First-principles data

CuAu-ordered Ga0.5Al0.5As [#115], Na(Ga) center, ordered phase of the alloy
functional: r2SCAN with HSE06 band edges
highest stable charge state: 0.00 e
lowest value of q among the stable charge states: -2 e

cubic aluminum antimonide, O(i) center
functional: DD-RSH-CAM
remark: a further charge may be stable; a lower state may be missing; this method missed its lab check
highest stable charge state: 0.00 e
lowest value of q among the stable charge states: -2 e